[transition-state theory on optB88-vdW//r²SCAN+rVV10] OH-terminated amorphous HfO2 (6.7 OH nm⁻²), (cyclopentadienyl)tris(dimethylamido)zirconium adsorbed on a full inhibitor layer of (dimethylamino)trimethylsilane (bound by SiMe3(NMe2) + H* → SiC3H9* + C2H7N; 2.5 per nm²), slab cell with a surface area of 1.19 nm² (remark: not checked against measurements; one patch of a glass that a learned potential made; with estimated vibrations): Arrhenius E_des for intact molecular desorption at 250 °C = 0.97 eV, log10 of the first-order rate constant for molecular desorption in s⁻¹ at 150 °C = 7.4, log10 of the first-order rate constant for molecular desorption in s⁻¹ at 250 °C = 9.6, log10 of the first-order rate constant for molecular desorption in s⁻¹ at 350 °C = 11.1
[transition-state theory on r²SCAN+rVV10] α-cristobalite SiO2(101) surface with 4.9 OCH3 groups per nm², HfCl4 adsorbed, supercell area 1.63 nm², p_gas = 10 Pa (remark: not checked against measurements): log₁₀ of the equilibrium fractional surface coverage of the undissociated molecule at 250 °C, reactions excluded = -3.7
[transition-state theory on optB88-vdW//r²SCAN+rVV10] bare Cu(111) surface, reaction CoCp(CO)2 → Co(CO)2* + C5H5* (CoCp(CO)2 = dicarbonyl(cyclopentadienyl)cobalt), supercell area 0.88 nm², p_gas = 10 Pa (remark: r2SCAN+rVV10 missed its lab check on sticking probabilities; a lower path may exist; a structure isn't fully relaxed; its electronic state is in doubt; the path was followed in a higher electronic state; the saddle may be that of another motion; with estimated vibrations): base-10 logarithm of the unimolecular rate constant from the adsorbed state in s⁻¹ at 250 °C = 7.8
[r²SCAN+rVV10] clean (100) surface of TiN, reaction [C4H9S]* + Ru(EtCp)(NC4H4) → EtCp* + [C4H9S]Ru(NC4H4) (Ru(EtCp)(NC4H4) = (ethylcyclopentadienyl)(pyrrolyl)ruthenium) at a full inhibitor layer of butanethiol (bound by BuSH → C4H9S* + ½ H2; 5.6 per nm²), slab cell with a surface area of 1.78 nm² (remark: not checked against measurements; from a constrained structure, not a true saddle; its electronic state is in doubt; the reference layer relaxed to a lower form): activation barrier relative to the adsorbed state = 8.49 eV
[transition-state theory on optB88-vdW//r²SCAN+rVV10] amorphous Si3N4 slab terminated by F (4.3 per nm²) and NH (4.3 per nm²), reaction N-H* + Ru(PhEt)(Et-chd) → N-Ru(Et-chd)(PhEt·H)* (Ru(PhEt)(Et-chd) = (1-ethyl-1,4-cyclohexadiene)(ethylbenzene)ruthenium), supercell area 1.16 nm², p_gas = 10 Pa (remark: r2SCAN+rVV10 missed its lab check on sticking probabilities; a higher saddle may lie on the way; a lower path may exist; crowded by its periodic images; its edge-sharing tetrahedra may be unusually reactive; one patch of a glass that a learned potential made; the slab has a lower form; with estimated vibrations): base-10 logarithm of the unimolecular rate constant from the adsorbed state in s⁻¹ at 250 °C = -6.9
[optB88-vdW//r²SCAN+rVV10] bare Ru(0001) surface, triisobutylaluminium adsorbed on a full inhibitor layer of (dimethylamino)trimethylsilane (bound by SiMe3(NMe2) → SiC5H14N* + ½ H2; 1.9 per nm²), less one molecule per cell,, slab cell with a surface area of 1.57 nm² (remark: not checked against measurements): molecular ΔE_ads (negative for binding) = -2.23 eV
[r²SCAN+rVV10] bare W(110) surface, H2O adsorbed on a full inhibitor layer of C6H6 (bound by C6H6 → C6H5* + ½ H2; 2.7 per nm²), slab cell with a surface area of 1.48 nm² (remark: includes a rearrangement of the surface): shortest distance from the molecule's O to the surface's W = 2.34 Å, largest O-H bond stretch on adsorption = 5 %, net molecular charge in the adsorbed state (Bader partitioning) = -0.06 e
[RPBE//r²SCAN+rVV10] bare Mo(110) surface, reaction C2F3O* + H2 → C2HF3O + H* at a full inhibitor layer of CF3COOH (bound by CF3COOH → C2OF3* + O* + ½ H2; 3.9 per nm²), slab cell with a surface area of 1.54 nm² (remark: r2SCAN+rVV10 missed its lab check on layers' densities and losses; a lower path may exist): energy of the transition state with respect to the separated reactants = 0.57 eV, greatest barrier out of a local minimum on the reaction path = 0.08 eV
[rev-vdW-DF2//r²SCAN+rVV10] H-terminated Si(110) (one H per top-layer Si atom), reaction MoOCl4 → MoOCl3* + Cl* (opening one of the surface's Si-Si bonds), slab cell with a surface area of 1.25 nm² (remark: r2SCAN+rVV10 missed its lab check on barriers; a higher saddle may lie on the way; a spin crossing wasn't calculated; an approximate top, which may be no true saddle; its electronic state is in doubt): energy of the transition state with respect to the separated reactants = 1.06 eV